First-principles data

## Sc-Co-Ga compound Sc<sub>2</sub>Co<sub>3</sub>Ga (R-3m, No. 166), under 10 GPa pressure
rVV10 results
density of states N(E) averaged over approximately E<sub>F</sub> ± 0.2 eV: 1.166 states/eV per atom

## Ti<sub>3</sub>S<sub>2</sub>Te<sub>4</sub> (P3m1, No. 156), under 2 GPa pressure
HSE06 results
remark: doubtful: the average over energy may be far from the value at the Fermi level itself, and can even change the other way
density of states N(E) averaged over approximately E<sub>F</sub> ± 0.2 eV: 0.262 states/eV per atom

## ordered NbAs<sub>0.5</sub>P<sub>0.5</sub> (R3m, No. 160), at the lattice parameters of Hf<sub>2</sub>AsP
r2SCAN results
density of states N(E) averaged over approximately E<sub>F</sub> ± 0.2 eV: 0.867 states/eV per atom
mean carrier speed at the Fermi energy: 4.128 10⁵ m/s
isotropically averaged Drude plasma energy: 5.039 eV
ħω_p,ab: 4.679 eV
directionally averaged resistivity–mean free path product: 9.376 10⁻¹⁶ Ω m²
(ρλ)_ab: 11.03 10⁻¹⁶ Ω m²

## Nb2CN (Pmma)
PBEsol results
density of states N(E) averaged over approximately E<sub>F</sub> ± 0.2 eV: 0.460 states/eV per atom